First-principles data

DFT-PBEsol predicts that W₂NbC₃ [#8] has a mean density of states in a window of roughly ±0.4 eV centred on EF of 0.373 states/eV per atom. SevenNet-l3i5+D3(BJ) (machine-learned potential) predicts that a (0001)-oriented alpha-quartz SiO₂ surface [#154] (9.1 Å thin film) has a surface energy γ of 2.41 J/m2. In the lab, SiO2 (quartz, P3121) shows a mean surface energy of 0.78 J/m² (powder). r2SCAN+D3(BJ) predicts that HfZrTi2N2 [Cmmm] has a mean density of states in a window of roughly ±0.4 eV centred on EF of 0.468 states/eV per atom. DFT-PBE gives zinc on the tin site in Ag₆InSn [#123] (1 out of 4) (remark: doubtful) a mean density of states in a window of roughly ±0.4 eV centred on EF of 0.308 states/eV per atom. GFN1-xTB (tight binding) gives GeSi₃ [#63] a computed largest gap near EF of 0.273 eV and a computed HOMO-LUMO gap of 0.273 eV. DFT-PBEsol gives manganese on the silicon site in Ge₂Si [#8] (1 out of 10) a unit cell dimension a of 6.877 Å, a unit-cell parameter b of 11.86 Å, a c-axis lattice parameter of 3.984 Å, an average nearest-neighbor distance at the 4-coordinate dopant site of 2.402 Å and a relative change in volume per atom of 0.129 %. r2SCAN+D3(BJ) predicts that an isolated sheet of In₂TeSe [#12] (2 monolayers) has an IP of 5.33 eV. DFT-PBE predicts that a neutral silicon monovacancy (site 1 of 2) in Pd₆GeSi₂ [#143] (simulation box of 27 atoms) has an avg. 1NN radial relaxation around the defect (+ outward, − inward) of 0.070 Å and a largest displacement of a host atom of 0.273 Å. DFT-PBE gives bromine on the selenium site (3-fold site) in Sb₄Se₃Te₃ [#2] (1 out of 9) a substitution energy E_sub of -0.21 eV. optB86b-vdW predicts that a (110)-oriented PtAgCuZn surface [#25] (8.9 Å thin film) has a mean density of states in a window of roughly ±0.2 eV centred on EF of 0.366 states/eV per atom. DFT-PBEsol gives Ti3SiO8 [P-4m2] an atomic volume of 22.3 Å3/atom. SevenNet-0 (machine-learned potential) predicts that Ta substituting for Zr in HfZr [P-6m2] (under +2% of biaxial strain in the (0001) plane, 1 in 18) has a substitution energy E_sub of 0.37 eV. DFT-PBEsol gives a (010)-oriented NiCu₂ surface [#71] (14.1 Å thin film) a WF of 4.90 eV. DFT-PBEsol predicts that a (010)-oriented C54 TiSi₂ surface (6.1 Å thin film) has a mean density of states in a window of roughly ±0.2 eV centred on EF of 0.624 states/eV per atom. DFT-PBE gives a (001)-oriented MoAl₁₂ surface [#204] (7.6 Å thin film) a WF of 4.07 eV. optB86b-vdW predicts that ZrTi [P-3m1] has a computed electronic band gap of 0.00 eV. MACE-MPA-0 (machine-learned potential) gives a (010)-oriented La₂PtAuAl₆ surface [#8] (8.7 Å thin film) a surface energy γ of 1.16 J/m2. mBJ gives ScGa₂AlO₆ [#146] a computed largest gap near EF of 5.764 eV and a computed HOMO-LUMO gap of 5.764 eV. PW91 gives TiPdSi₂ [#31] a mean density of states in a window of roughly ±0.2 eV centred on EF of 0.411 states/eV per atom. DFT-PBEsol predicts that the (11-20) surface of PtAs [P63/mmc] (5.8 Å film) has a computed electronic band gap of 0.00 eV. PBE0@PBE gives a (110)-oriented zincblende InP surface [#216] (6.2 Å thin film) a computed Eg (direct) of 2.426 eV. As measured, InP (F-43m) has a band gap of 1.3 eV (p-type). HSE06@PBE gives the (010) surface of RbInBr4 [P21/c] (10.8 Å film) an IP of 7.59 eV. DFT-PBE gives a (010)-oriented NbMn surface [#65] (11.3 Å thin film) a surface energy γ of 1.91 J/m2. DFT (r2SCAN) predicts that a neutral gallium monovacancy (next to 3 As and 1 Sb) in Ga₃Al₃As₅Sb [#156] (48-atom host supercell, chemical potentials taken from the elemental phases) (remark: doubtful) has an energy of formation of 2.99 eV. DFT (LDA) predicts that a (11-20)-oriented InAlAsSb surface [#160] (8.8 Å thin film) (remark: doubtful: it includes the strain energy of another functional's geometry) has a surface energy γ of 0.65 J/m2. DFT (r2SCAN) predicts that arsenic on the sulfur site in wurtzite CdS [#186] (biaxial ε∥ = -0.8% on (0001), 5.56% As) has a total spin magnetic moment of the cell of 1 μB and a maximum atom-resolved spin moment of 0.204 μB. DFT-PBEsol predicts that Hg substituting for Pb in rock-salt PbTe [Fm-3m] (1 in 16) has a computed HOMO-LUMO gap of 0.000 eV. DFT-PBEsol gives a (010)-oriented TiGeSi surface [#43] (6.5 Å thin film) a WF of 4.02 eV. hybrid DFT (HSE06) predicts that a sheet of CrCl3 has a computed electronic band gap of 3.88 eV. DFT-PBE predicts that BaTeS₂ [#113] has a second-order elastic constant C33 of 55.27 GPa, a second-order elastic constant C44 of 22.88 GPa, a maximum phonon frequency at Γ (simulation cell) of 294.9 cm-1, a Poisson's ratio (Hill) of 0.216, a longitudinal wave speed cL in a polycrystal of 3.607 km s⁻¹ and a polycrystalline shear wave velocity of 2.171 km s⁻¹. DFT-PBEsol gives zinc on the gallium site in monoclinic InGaO₃ (25% Zn doping) a unit cell dimension a of 13.11 Å, a unit-cell parameter b of 3.255 Å, a c-axis lattice parameter of 5.992 Å, an average nearest-neighbor distance at the 4-coordinate dopant site of 1.931 Å and a relative change in volume per atom of 1.147 %. PBE+D3(BJ) predicts that an isolated sheet of WSSe [#44] (1L) has an IP of 5.31 eV.